DFT results

KNbO3 (space group P4mm), Nb-site Ru (Ru_Nb), substituted fraction x = 1/8
functional: r²SCAN
remark: doubtful: differences from other cells or methods may come from unequal k-meshes, smearings or other settings
largest spin moment on one atom: 1.543 μB

(11-20)-oriented VPd2Au surface (space group R3m), 6.9 Å thick layer
functional: r²SCAN
mean distance to the nearest neighbour: 2.517 Å
distance between the film's outermost nuclei: 5.679 Å
shortest distance between two atoms: 2.253 Å

(11-20)-oriented HfTaB4 surface (space group P6/mmm), 7.8 Å thick layer
functional: HSE06
work function: 4.96 eV

BaHBrCl (space group Pm)
functional: r²SCAN
elastic Debye temperature: 170.7 K